Calculated properties

HSE12s gives a neutral Al vacancy (V<sub>Al</sub>) in Ti-Co-Al compound TiCoAl (Cmcm) (periodic cell with 36 atoms) a density of electronic states g(E) within roughly 0.4 eV on either side of the Fermi level of 0.414 states/eV per atom.
optB86b-vdW gives B2 Ni1 O4 (C2/c) (remark: not the ground state) a maximum site-projected spin moment of 1.594 μB.
PBEsol predicts that CaLa2Ni4Ga2 (C2/m) has an E<sub>f</sub> of -0.46 eV per atom.
r²SCAN-L predicts that a sheet of VMoNbS6 (Cm) (1 layer) has a conduction band minimum below the vacuum level of 5.82 eV.
r2SCAN predicts that the Pd-Zn-Al compound Pd<sub>5</sub>Zn<sub>4</sub>Al (P4/mmm) has a density of electronic states g(E) within roughly 0.2 eV on either side of the Fermi level of 0.374 states/eV per atom.
HSE06 gives a P substitutional on Te (P<sub>Te</sub>) (site 1 of 4) in magnesium beryllium cadmium telluride MgBeCd<sub>2</sub>Te<sub>4</sub> (P1) (1 out of 16) (remark: doubtful: it includes the strain energy of another functional's geometry) a substitution energy of 2.02 eV.
PBEsol gives the (100) face of lanthanum nickel bismuth arsenide LaNi<sub>2</sub>BiAs (P4/nmm) (6.6 Å thick film) (remark: doubtful) a density of electronic states g(E) within roughly 0.2 eV on either side of the Fermi level of 0.651 states/eV per atom.
LDA gives the (100) face of palladium selenide Pd<sub>5</sub>Se (C2/m) (11.5 Å thick film) (remark: doubtful: it includes the strain energy of another functional's geometry) a specific surface energy of 1.71 J/m².